First-principles data

Calculations on a regular O atom near the interface of amorphous SiO2 on rutile SnO2(101) (3.7 Å into the amorphous SiO2 from interface 1, total charge +1, reaction: O-H → H on another O, sought towards the channel's middle) with HSE06 + transition-state theory with a kT/h prefactor (remark: one path at one site in one model; a higher saddle may be missing; the reactants have a lower arrangement; not checked against measurements) yield a log₁₀ of the forward reaction rate (s⁻¹) including zero-point energy at 125 °C of 5.8 and a log₁₀ of the forward reaction rate (s⁻¹) including zero-point energy at 400 °C of 9.0.

Calculations on a Ge dangling bond (back-bonds to two Ge and one Si) near the interface of SiO2 on strain-relaxed Si0.25Ge0.75(001) (0.5 Å into the Si0.25Ge0.75 from interface 2, total charge 0, reaction: Ge• + H2O → Ge-OH + H) with HSE06 + transition-state theory with a kT/h prefactor (remark: one path at one site in one model; the released atom ends up bonded, not free; an end point may not be fully relaxed; more than one step, with one saddle converged; not checked against measurements) yield a log₁₀ of the forward reaction rate (s⁻¹) including zero-point energy at 125 °C of -8.8 and a log₁₀ of the forward reaction rate (s⁻¹) including zero-point energy at 400 °C of 0.3.

With r2SCAN+rVV10 + transition-state theory with a kT/h prefactor, we obtain for a regular Ga-O bond near the interface of SiO2 on the polar faces of GaN (0.0 Å into the GaN from interface 1, the Ga face, (0001), of GaN against SiO2, total charge 0, reaction: Ga-O + H2 → Ga-H + H-O) (remark: one path at one site in one model; an end point may not be fully relaxed; not checked against measurements) a log₁₀ of the forward reaction rate (s⁻¹) including zero-point energy at 125 °C of 10.9, a log₁₀ of the forward reaction rate (s⁻¹) including zero-point energy at 400 °C of 12.0, a log10 k_−1 (k_−1 in s⁻¹, reverse step, ZPE-corrected) at 125 °C of 2.2 and a log10 k_−1 (k_−1 in s⁻¹, reverse step, ZPE-corrected) at 400 °C of 6.8.

Calculations on a dangling bond of Si3≡C• type near the SiO2 interface with both polar faces of 4H-SiC (model 3) (0.7 Å into the 4H-SiC from interface 2, the C face, (000-1), of 4H-SiC against SiO2, total charge +1, reaction: C-H → bare C + H in a nearby bond) with HSE06 + transition-state theory with a kT/h prefactor (remark: one path at one site in one model; the bonds that change differ from those named; this method missed its lab check) yield a log₁₀ of the forward reaction rate (s⁻¹) including zero-point energy at 125 °C of -25.4 and a log₁₀ of the forward reaction rate (s⁻¹) including zero-point energy at 400 °C of -9.5.

With r2SCAN + transition-state theory with a kT/h prefactor, we obtain for an N dangling bond with three Ga back bonds close to the interface of HfO2 on (0001) GaN (1.2 Å into the GaN from interface 2, the N face, (000-1), of GaN against HfO2, total charge 0, reaction: N• + H2 → N-H + H) (remark: one path at one site in one model; the released atom ends up bonded, not free; not checked against measurements) a log₁₀ of the forward reaction rate (s⁻¹) including zero-point energy at 125 °C of 10.9 and a log₁₀ of the forward reaction rate (s⁻¹) including zero-point energy at 400 °C of 12.0.

With RPBE + transition-state theory with a kT/h prefactor, we obtain for an O vacancy near the interface of SiO2 on Si0.75Ge0.25(001) at the in-plane lattice constant of Si (2.0 Å into the amorphous SiO2 from interface 1, total charge 0, reaction: Si-Si + HF → Si-F + H-Si) (remark: one path at one site in one model; may include a change elsewhere in the stack; not checked against measurements) a log₁₀ of the forward reaction rate (s⁻¹) including zero-point energy at 125 °C of 0.9, a log₁₀ of the forward reaction rate (s⁻¹) including zero-point energy at 400 °C of 6.0, a log10 k_−1 (k_−1 in s⁻¹, reverse step, ZPE-corrected) at 125 °C of -12.5 and a log10 k_−1 (k_−1 in s⁻¹, reverse step, ZPE-corrected) at 400 °C of -1.9.

Calculations on a regular Hf-O bond in the near-interface region of HfSiO4 on the (001) surface of Si (1.4 Å into the amorphous HfSiO4 from interface 1, the upper (001) face of Si against HfSiO4, total charge 0, reaction: Hf-O + H2O → Hf-OH + H-O) with RPBE + transition-state theory with a kT/h prefactor (remark: one path at one site in one model; the bonds that change differ from those named; not checked against measurements) yield a log₁₀ of the forward reaction rate (s⁻¹) including zero-point energy at 125 °C of -7.9, a log₁₀ of the forward reaction rate (s⁻¹) including zero-point energy at 400 °C of 0.8, a log10 k_−1 (k_−1 in s⁻¹, reverse step, ZPE-corrected) at 125 °C of 5.9 and a log10 k_−1 (k_−1 in s⁻¹, reverse step, ZPE-corrected) at 400 °C of 9.0.

With RPBE + transition-state theory with a kT/h prefactor, we obtain for regular La-O bond near the a-La2O3/a-SiO2 interface (0.1 Å into the amorphous SiO2 from interface 1, total charge 0, reaction: La-O + H2O → La-OH + H-O) (remark: one path at one site in one model; the bonds that change differ from those named; an end point may not be fully relaxed; not checked against measurements) a log₁₀ of the forward reaction rate (s⁻¹) including zero-point energy at 125 °C of -19.2 and a log₁₀ of the forward reaction rate (s⁻¹) including zero-point energy at 400 °C of -5.8.

Calculations on an O vacancy near the interface of SiO2 on Si0.5Ge0.5(001) at the in-plane lattice constant of Si (2.0 Å into the amorphous SiO2 from interface 1, total charge 0, reaction: Si-Si + HF → Si-F + H-Si) with RPBE + transition-state theory with a kT/h prefactor (remark: one path at one site in one model; an end point may not be fully relaxed; more than one step, with one saddle converged; not checked against measurements) yield a log₁₀ of the forward reaction rate (s⁻¹) including zero-point energy at 125 °C of 0.6 and a log₁₀ of the forward reaction rate (s⁻¹) including zero-point energy at 400 °C of 5.9.

Calculations on a regular As-As bond near the interface of Al2O3 on As-terminated GaAs(001) (1.0 Å into the GaAs from interface 1, the upper As-terminated (001) face of GaAs against Al2O3, total charge 0, reaction: among the atoms of As-As + HF, a step that breaks As-H and forms As-H) with HSE06 + transition-state theory with a kT/h prefactor (remark: one path at one site in one model; a more direct path may be much lower; not checked against measurements) yield a log₁₀ of the forward reaction rate (s⁻¹) including zero-point energy at 125 °C of -8.1, a log₁₀ of the forward reaction rate (s⁻¹) including zero-point energy at 400 °C of 0.7, a log10 k_−1 (k_−1 in s⁻¹, reverse step, ZPE-corrected) at 125 °C of -1.4 and a log10 k_−1 (k_−1 in s⁻¹, reverse step, ZPE-corrected) at 400 °C of 4.7.

With r2SCAN+rVV10 + transition-state theory with a kT/h prefactor, we obtain for a Si dangling bond (backed by three O) near the interface of SiO2 on Si(001) (model 3) (3.6 Å into the amorphous SiO2 from interface 2, total charge 0, reaction: Si-H + H2O → Si-OH + H2) (remark: one path at one site in one model; not checked against measurements) a log₁₀ of the forward reaction rate (s⁻¹) including zero-point energy at 125 °C of -4.2, a log₁₀ of the forward reaction rate (s⁻¹) including zero-point energy at 400 °C of 3.0, a log10 k_−1 (k_−1 in s⁻¹, reverse step, ZPE-corrected) at 125 °C of -15.4 and a log10 k_−1 (k_−1 in s⁻¹, reverse step, ZPE-corrected) at 400 °C of -3.6.

With r2SCAN+rVV10 + transition-state theory with a kT/h prefactor, we obtain for a regular Si-N bond near the interface of Si3N4 on Si(001) (1.7 Å into the amorphous Si3N4 from interface 2, total charge 0, reaction: among the atoms of Si-N + H2, a step that breaks H-H and forms Si-H and N-H) (remark: one path at one site in one model; a more direct path may be much lower; not checked against measurements) a log₁₀ of the forward reaction rate (s⁻¹) including zero-point energy at 125 °C of -18.1, a log₁₀ of the forward reaction rate (s⁻¹) including zero-point energy at 400 °C of -5.2, a log10 k_−1 (k_−1 in s⁻¹, reverse step, ZPE-corrected) at 125 °C of -0.3 and a log10 k_−1 (k_−1 in s⁻¹, reverse step, ZPE-corrected) at 400 °C of 5.3.